Computed values

GGA-PBE run on NiCl2 (nickel(II) chloride), ultrathin sheet finished: ionization potential = 6.68 eV
GGA-PBEsol run on MoO3 (molybdenum(VI) oxide), ultrathin sheet, +0.75% biaxial strain in its plane finished: ionization potential = 8.51 eV
r²SCAN run on HfTiS6, sheet (remark: doubtful) finished: ionization potential = 6.06 eV
HSE06@PBE run on W2MoTe2SSe3, ultrathin sheet, -1.5% biaxial strain in its plane (remark: doubtful) finished: ionization potential = 5.02 eV
GGA-PBEsol run on ordered W0.5Mo0.5Te2, ultrathin sheet, -0.75% uniaxial strain in its plane, at right angles to a shortest lattice vector finished: ionization potential = 4.83 eV
RPBE run on Sn2SO, ultrathin sheet, -1% biaxial strain in its plane (remark: doubtful) finished: ionization potential = 4.90 eV
GGA-PBE run on ordered Sn0.25Ge0.75Se, ultrathin sheet, -0.8% biaxial strain in its plane (remark: doubtful) finished: ionization potential = 4.31 eV
r²SCAN run on InS (indium monosulfide), ultrathin sheet, on the lattice of InSe finished: ionization potential = 6.36 eV
PW91 run on TiS2 (titanium disulfide), ultrathin sheet finished: ionization potential = 5.83 eV
r²SCAN run on HfSeTe, ultrathin sheet finished: ionization potential = 5.02 eV
GGA-PBEsol run on MoSeTe, sheet, +2.4% biaxial strain in its plane (remark: doubtful) finished: ionization potential = 5.55 eV
GGA-PBE run on GeS (germanium monosulfide), ultrathin sheet, -1.5% biaxial strain in its plane finished: ionization potential = 4.87 eV
GGA-PBE run on NbReS4, ultrathin sheet, +2.4% biaxial strain in its plane finished: ionization potential = 5.57 eV
GGA-PBEsol run on Ga3As3H2, ultrathin sheet, on the lattice of Ga3P3H2 (remark: doubtful) finished: ionization potential = 3.14 eV
GGA-PBE run on ordered In0.5Ga0.5S, ultrathin sheet, -1.5% uniaxial strain in its plane, at right angles to a shortest lattice vector (remark: doubtful) finished: ionization potential = 6.11 eV
r²SCAN run on ordered Sn0.5Si0.5SSe, ultrathin sheet (remark: doubtful) finished: ionization potential = 6.30 eV
revPBE+D3(BJ) run on AuCl (gold(I) chloride), ultrathin sheet, on the lattice of AuBr finished: ionization potential = 5.68 eV
HSE06@PBE run on In2SeS, sheet, +2.4% biaxial strain in its plane (remark: doubtful) finished: ionization potential = 6.57 eV
HSE06@PBE run on ordered In0.75Ga0.25Se0.75S0.25, ultrathin sheet, -1.2% biaxial strain in its plane (remark: doubtful) finished: ionization potential = 6.41 eV
SCAN run on ordered Hf0.5Zr0.5S2, ultrathin sheet finished: ionization potential = 6.76 eV
GGA-PBEsol run on ZrSe2, sheet, -1.2% uniaxial strain along a shortest lattice vector finished: ionization potential = 5.43 eV
PBE+D3 run on ordered In0.5Ga0.5Se, ultrathin sheet finished: ionization potential = 5.86 eV
GGA-PBEsol run on InScSTe2, ultrathin sheet (remark: doubtful) finished: ionization potential = 4.95 eV
PW91 run on Sb2Te3 (antimony(III) telluride), ultrathin sheet finished: ionization potential = 4.99 eV